Compound & Symmetry & Method & Remark & Electron band mass [m_0] \\
\hline
trigonal Zr₃PtS₃Se₅ & P3m1, no. 156 & vdW-DF2 & doubtful: the gap is so narrow that the bands may be inverted & 0.77 \\
orthorhombic Cs₂H₄AsP & Imm2, no. 44 & DFT (r2SCAN) & - & 0.99 \\
monoclinic InGaAlP₂As & Cm, no. 8 & DFT (PBEsol) & - & 0.10 \\
orthorhombic Cs₂GeP₂ & Ibam, no. 72 & r2SCAN+SOC & - & 0.88 \\
SnGe3S8 & C2/m & rVV10 & doubtful & 0.41 \\
RbBa2SbO & P4/mmm & DFT (r2SCAN) & - & 0.18 \\
rhombohedral MgZn₄S₃Te₂ & R3m, no. 160 & DFT (r2SCAN) & - & 0.18 \\
monoclinic InGaAl₂Sb₄ & Cm, no. 8 & hybrid DFT (HSE06) & - & 0.08 \\